DFT results

DFT (r2SCAN) run on Ga2Ir2La (I4/mmm, No. 139), (0 0 1) face, a half layer of La termination above Ga finished: work function φ = 2.54 eV
DFT (r2SCAN) run on Al10GdRu2 (Cmcm, No. 63), (1 1 0) face, Al (out of 3 Al) termination above 2 Al finished: work function φ = 4.40 eV
DFT (r2SCAN) run on CaMgPt2Si2 (P-3m1, No. 164), (10-10) face, CaMg termination above PtSi finished: work function φ = 2.89 eV
DFT (r2SCAN) run on B2FeRh5Sc2 (P4/mbm, No. 127), (1 1 0) face, 2 Fe termination above ScRh2 finished: work function φ = 3.79 eV
DFT (r2SCAN) run on La5Ru3Al2 (I213), (211) surface, ending in La over La and LaAl finished: work function φ = 2.80 eV
DFT (r2SCAN) run on Ca5Pt3 (I4/mcm), (110) surface, ending in Ca2Pt2 over 2 Ca finished: work function φ = 3.32 eV
DFT (r2SCAN) run on Mn4As3 (C2/m), (001) surface, ending in half a plane of Mn over As, Mn, As, Mn and Mn finished: work function φ = 4.25 eV
DFT (r2SCAN) run on B2Fe5 (Cmmm, No. 65), (1 1 1) face, B termination above Fe finished: work function φ = 4.96 eV
DFT (r2SCAN) run on Al2BFe6 (P-62m, No. 189), (11-20) face, Fe termination above 2 Fe and Al2B finished: work function φ = 4.57 eV
DFT (r2SCAN) run on Zn2InGa2 (I4/mmm), (001) surface, ending in In over Zn finished: work function φ = 4.10 eV
DFT (r2SCAN) run on As2Ba2Mn3O2 (I4/mmm, No. 139), (1 1 2) face, 3 Mn termination above Ba finished: work function φ = 3.50 eV
DFT (r2SCAN) run on Y3ScAl8 (R3m), (10-11) surface, ending in Y over 3 Al and Sc finished: work function φ = 3.54 eV
r2SCAN+rVV10 run on Bi5La3Ti (P63/mcm, No. 193), (0001) face, La3Bi3 termination above TiBi2 finished: work function φ = 3.44 eV
r2SCAN+rVV10 run on Bi3Ca9N2 (P-3m1, No. 164), (10-10) face, CaBi termination above 2 Ca finished: work function φ = 3.11 eV
DFT (r2SCAN) run on In3(PO4)2 (I-43d), (100) surface, ending in half a plane of O over P, 2 O, 3 In, 2 O, P, 4 O and P finished: work function φ = 5.65 eV
DFT (r2SCAN) run on C3Ce2Mo2 (C2/m, No. 12), (1 0 0) face, C termination above Ce finished: work function φ = 4.13 eV
DFT (r2SCAN) run on C3GaNSi3 (Pm, No. 6), (1 0 -1) face, Ga termination above C finished: work function φ = 5.29 eV
DFT (r2SCAN) run on Ga2LaPd2 (P4/nmm, No. 129), (0 0 1) face, La termination above Pd finished: work function φ = 2.22 eV
DFT (r2SCAN) run on Mo5Ta (C2/m, No. 12), (0 0 1) face, Mo termination above Mo, Mo and Ta finished: work function φ = 3.83 eV
DFT (r2SCAN) run on O6Os2Rb (Fd-3m, No. 227), (2 1 0) face, O termination above Os2O2 finished: work function φ = 5.51 eV
DFT (r2SCAN) run on La21Mn8Sn7C12 (Fm-3m), (100) surface, ending in 2 C over 4 La finished: work function φ = 2.73 eV
r2SCAN+rVV10 run on Ag4Ba3Bi4 (Immm, No. 71), (0 0 1) face, Ba termination above 2 Ag finished: work function φ = 2.01 eV
DFT (r2SCAN) run on HfRh4Y3 (P4/mmm, No. 123), (0 0 1) face, Y termination above Rh finished: work function φ = 3.79 eV
DFT (r2SCAN) run on In3Ru (P42/mnm, No. 136), (1 0 0) face, 2 In termination above RuIn2 finished: work function φ = 4.40 eV